Simulation summary

formula; space group; case; method; remark; result
YPd2Ge2; I4/mmm; neutral Ge vacancy, Ge-rich; r²SCAN; -; formation energy 1.90 eV
zinc-blende ZnTe; -; Ca hopping between interstitial positions, doubly positive; RPA+ on r²SCAN's orbitals; this method missed its lab check; migration barrier (in all three dimensions) 1.37 eV
(0 0 1) CoRu surface; No. 51; outermost layer Co, subsurface Ru; r²SCAN; -; surface energy 2.59 J/m²
SrCu₂O₂; No. 141; Li_{Sr}, defect formation energy minimized over growth conditions; r²SCAN with HSE06 band edges; further charges may be stable; formation energy with Fermi level at valence band top (charge -1) 1.78 eV